DFT results

| Crystal | Space group | Case | Functional | Remark | Result |
|---|---|---|---|---|---|
| layered hexagonal AlN | P6₃/mmc, No. 194 | neutral H interstitial, 48 atoms per supercell | DFT-r2SCAN | - | net spin moment of the cell 1 μB; largest spin moment on one atom 0.251 μB |
| trigonal intermetallic FeCoNi | P3m1, No. 156 | - | DFT-PBEsol | - | lattice constant a 2.460 Å; lattice constant c 6.101 Å |
| rhombohedral Al₂CTe | R3m, No. 160 | neutral H interstitial, 28-atom supercell, referenced to the pure elements | PET-OMat-S (machine-learned potential) | - | defect formation energy -0.3 eV |
| tetragonal chromium manganese telluride CrMnTe₂ | P4/mmm, No. 123 | (110) facet, 8.6-Å-thick slab | DFT-PBE | - | density of states within about 0.2 eV of the Fermi level 0.512 states/eV per atom; spin polarisation near the Fermi level 23.29 %; largest spin moment on one atom 4.133 μB |
| TaNbVN3 | R3 | Bi substituting for Ta, 1 in 4 | DFT-r2SCAN | - | substitution energy 7.5 eV |
| cubic rubidium tungsten oxide RbWO₃ | Pm-3m, No. 221 | - | PET-OMAD-S (machine-learned potential) | - | volume 12 Å³ per atom |
| orthorhombic In₃PAs₂ | Imm2, No. 44 | (100) facet, 4.3-Å-thick slab | PET-OMAD-S (machine-learned potential) | - | surface energy 0.5 J/m² |
| Ti₄S₂Te₅Se | - | 2D sheet | DFT (LDA) | doubtful | lattice constant a 6.896 Å |